Computed values

When the iron cobalt copper nitride Fe2CoCuN (P4/mmm) is calculated with PBEsol, the lattice constant a is 3.685 Å and the c-axis length is 3.682 Å.

When the strontium titanium tin oxide Sr3Ti2SnO9 (P-3m1) is calculated with HSE06, the theoretical width of the largest electronic gap close to EF is 4.196 eV and the theoretical E_gap (HOMO-LUMO) is 4.196 eV.

When intermetallic InAuCuBi (P3m1) is calculated with r2SCAN, the DOS near EF (about ±0.4 eV) is 0.353 states/eV per atom.

We ran PBEsol+U on the zinc cadmium tantalum nitride Zn3CdTa2N6 (C2) (remark: doubtful: it includes the strain energy of another functional's geometry) and found that its alloy formation enthalpy from the C2/m parent compounds Cd2TaN3 and Zn2TaN3 is -33.50 meV per atom.

We ran WC on Sb substituting for Sn in La2Pt3Sn (P63/mmc) (1 in 6) and found that its DOS near EF (about ±0.4 eV) is 0.688 states/eV per atom.

We ran PBEsol on the hafnium niobium carbide Hf2NbC3 (P-3m1) and found that its DOS near EF (about ±0.4 eV) is 0.254 states/eV per atom.

We ran HSE03+SOC on intermetallic AgPdAl3 (P3m1) (remark: doubtful: it includes the strain energy of another functional's geometry) and found that its alloy formation enthalpy from the P-3m1 parent compounds Ag2Al3 and Pd2Al3 is -43.26 meV per atom.

When the (010) face of silver indium hafnium sulfide AgInHfS3 (Cmcm) (22.5 Å thick film) is calculated with rMS-RPBEl (remark: doubtful: it includes the strain energy of another functional's geometry), the γ_surf is 0.26 J/m2.

When the (001) face of intermetallic TaW2 (C2/m) (18.2 Å thick film) is calculated with PBEsol, the DOS near EF (about ±0.2 eV) is 0.597 states/eV per atom.

We ran r2SCAN on the Pb_{Pd} defect in intermetallic TiPd2 (I4/mmm) (1 of 18 replaced) and found that its ΔE_sub is 0.54 eV.

We ran PBEsol on the Va_{Zn}^0 defect (site 2 of 3) in magnesium cadmium zinc telluride Mg2CdZn3Te6 (P1) (24-atom simulation cell) (remark: doubtful) and found that its net μ_spin per cell is 0.449 μB and its largest single-site spin moment (m_max) is 0.078 μB.

When the Va_{Te}^0 defect (next to 2 Cd and 2 Zn) in ZnCd5Se4Te2 (Cm) (36-atom simulation cell) is calculated with SOGGA, the theoretical width of the largest electronic gap close to EF is 0.765 eV and the theoretical E_gap (HOMO-LUMO) is 0.765 eV.